clean (0001) surface of ruthenium, surface Ru atom (bonded to H and 9 Ru; level with the adsorbate-free surface's top heavy atom; one of 2 alike) beside the adsorbed product of the step NH3 → NH2* + H* (NH3 dissociates at a bond to H), areal coverage of 0.99 per square nanometer
functional: r2SCAN on r2SCAN+rVV10 geometries
remark: the product may have lower forms
Bader charge of Ru (ground state): 0.01 e
Bader charge of Ru (with the core hole, counting its charge): -0.27 e

one Ru atom on free-standing monolayer 1H-MoS2 with three empty S columns about one ring, where it lands
functional: r2SCAN+rVV10
Bader charge of Ru: -0.26 e
Hirshfeld moment of Ru: 1.41 μB
net spin moment: 2 μB
shortest Ru-Mo distance: 2.45 Å

clean (110) surface of RuAl, surface Ru atom (bonded to 6 Al and 4 Ru, and to 2 C of the adsorbate; 0.2 Å above the adsorbate-free surface's top heavy atom) beside intact adsorbed hexafluoroacetylacetone (enol), areal coverage of 1.00 per square nanometer
functional: r2SCAN on r2SCAN+rVV10 geometries
Bader charge of Ru (ground state): -1.39 e
Bader charge of Ru (with the core hole, counting its charge): -1.34 e

W (Im-3m), Ru migration by the vacancy mechanism, on W's site, paired with a vacancy of W
functional: DFT (r2SCAN)
Bader charge of Ru (in the lowest state): -0.70 e
magnetic moment of Ru (in the lowest state): 0.0 μB
relaxation volume (in the lowest state): -7.3 Å³
shortest Ru-W distance (in the lowest state): 2.70 Å

Ru atom inserted into amorphous Ti₃₅Al₁₅N₅₀, optimized from starting points in the largest free-volume pockets, avg. over sites
functional: DFT (r2SCAN)
remark: a learned potential made the glass
Bader charge of Ru (at the easiest hop's saddle): -0.44 e
Bader volume of Ru (at the easiest hop's saddle): 20.4 Å³
magnetic moment of Ru (at the easiest hop's saddle): 0.1 μB
distance from Ru to its nearest atom (at the easiest hop's saddle): 2.08 Å

Ru atom inserted into amorphous TaC, optimized from starting points in the largest free-volume pockets, avg. over sites
functional: DFT (r2SCAN)
remark: a learned potential made the glass
Bader charge of Ru (at the easiest hop's saddle): -0.09 e
Bader volume of Ru (at the easiest hop's saddle): 16.2 Å³
magnetic moment of Ru (at the easiest hop's saddle): 0.1 μB
distance from Ru to its nearest atom (at the easiest hop's saddle): 2.08 Å

clean (110) surface of RuO₂, surface Ru atom (bonded to 5 O; 1.4 Å below the surface's top heavy atom; one of 6 alike)
functional: r2SCAN on r2SCAN+rVV10 geometries
Bader charge of Ru (ground state): 1.58 e
Bader charge of Ru (with the core hole, counting its charge): 1.18 e

an extra Ru atom in amorphous Si3N4, charge +1, mean over cells
functional: DFT (r2SCAN)
remark: a learned potential made the glass; the guest binds to a flaw of the glass in some cells
Bader charge of Ru (at the start of migration): 0.38 e
net spin moment (at the start of migration): 1 μB
distance from Ru to its nearest atom (at the start of migration): 2.04 Å
strain energy of the glass (at the start of migration): 2.30 eV

Ru atom inserted into amorphous TiO₂, net charge +4, mean of per-cell minimum-energy sites
functional: DFT (r2SCAN)
remark: a learned potential made the glass
Bader charge of Ru: 1.85 e
net spin moment: 1.3 μB

Mo(110)-(2×1)-O (θ = 1/2, 3-fold hollow sites), Ru atom (bonded to 8 C) of intact adsorbed RuCpEt(CO)2, areal coverage of 0.89 per square nanometer
functional: r2SCAN on r2SCAN+rVV10 geometries
Bader charge of Ru (ground state): 0.75 e
Bader charge of Ru (with the core hole, counting its charge): 0.35 e
adsorbate's gain of Bader electrons with the core hole (which overstates the charge transfer): 0.93

Re (P63/mmc), Ru migration by the vacancy mechanism, on Re's site, paired with a vacancy of Re
functional: DFT (r2SCAN)
Bader charge of Ru (at the transition state): -0.21 e
magnetic moment of Ru (at the transition state): 0.0 μB
relaxation volume (at the transition state): -3.5 Å³
shortest Ru-Re distance (at the transition state): 2.54 Å

Ta₂N (P3̄1m), interstitial ruthenium (Ruᵢ) diffusion
functional: DFT (r2SCAN)
Bader charge of Ru (at the transition state): -1.13 e
magnetic moment of Ru (at the transition state): 0.0 μB
relaxation volume (at the transition state): 17.2 Å³
shortest Ru-Ta distance (at the transition state): 2.20 Å
shortest Ru-N distance (at the transition state): 2.76 Å

TaN (P6̄m2), vacancy-mediated ruthenium diffusion, Ta-site substitutional–vacancy pair, vacancy also on the Ta site
functional: DFT (r2SCAN)
Bader charge of Ru (in the lowest state): 0.53 e
magnetic moment of Ru (in the lowest state): 0.0 μB
relaxation volume (in the lowest state): -3.1 Å³
shortest Ru-N distance (in the lowest state): 1.95 Å